Simulation summary

Hf2Sc7 (space group No. 162) by r2SCAN meta-GGA => Fermi-level density of states g(E_F) in the presence of SOC 1.13 per eV per atom, cohesive energy with SOC 4.37 eV atom⁻¹